ordered Mg0.5Zn0.5Si0.5Ge0.5O3 (No. 146), +1% strain along [0001], no Poisson relaxation | PBE | effective mass of electrons 0.32 m_e
Sc2TaBiO8 (I-4) | r²SCAN | effective mass of electrons 1.34 m_e
cubic double perovskite Sr2AlSbO6 | LAK | effective mass of electrons 0.33 m_e
Ba2BiTaO6 (No. 148), +1% (0001) biaxial strain | PBE | effective mass of electrons 0.50 m_e
Al5NP4 (No. 44) | PBE+D3(BJ) | effective mass of electrons 0.45 m_e
CaCdAsI (No. 25), in the CaMgAsI lattice | WC | effective mass of electrons 0.20 m_e
NaMg4LaSb4 (No. 10), in the NaMg4LaBi4 lattice | LDA | effective mass of electrons 0.33 m_e
Ag2TeO3 (No. 12) | PBE | effective mass of electrons 0.84 m_e
Ge4SSe3 (Pm) | rev-vdW-DF2 | effective mass of electrons 0.25 m_e
MoSeTe (No. 186) | r²SCAN | effective mass of electrons 0.50 m_e
Hf4SO7 (P1), +2% uniaxial strain along [010], other dimensions held | LDA | effective mass of electrons 1.63 m_e
LuScTa2O8 (No. 5) | PBE (remark: doubtful) | effective mass of electrons 1.44 m_e
Si clathrate VIII | PBE | effective mass of electrons 0.65 m_e [lab value: Si (phase not stated): electron mass = 0.19 m_e (lowest value of the anisotropic mass)]
Rb3Ge3Br2ClI6 (Cm) | PBE | effective mass of electrons 0.08 m_e
Mg2Pb3S4Se (Imm2), +2% biaxial strain in the (001) plane | PBEsol | effective mass of electrons 0.24 m_e
CsTlAs2F12 (No. 2), under biaxial strain of -3.6% in the (001) plane, other dimensions fixed | PBE | effective mass of electrons 1.05 m_e
Sn3GeS4Se4 (P-3m1) | r2SCAN+D3(BJ) | effective mass of electrons 0.61 m_e
KScZr2O6 (No. 38) | PBE | effective mass of electrons 1.71 m_e
Ba4InNbO8 (No. 12) | SCAN (remark: doubtful) | effective mass of electrons 2.26 m_e
Ba2TiSnO6 (No. 123), -2.4% (100) biaxial strain | r²SCAN (remark: doubtful) | effective mass of electrons 0.72 m_e
14H-SiC (P3m1), -0.75% biaxial strain in the (10-10) plane | PBE+D3 | effective mass of electrons 0.46 m_e [lab value: unstrained SiC (phase not stated): electron mass = 0.6 m_e (mean value)]
In2GaP3 (No. 156), +1.5% (0001) biaxial strain | GLLB-SC | effective mass of electrons 0.11 m_e
GaTaAs2Br2 (No. 6) | LDA (remark: doubtful) | effective mass of electrons 0.90 m_e
InScGaAlO6 (No. 146), +1.5% strain along [0001], no Poisson relaxation | PBEsol | effective mass of electrons 0.33 m_e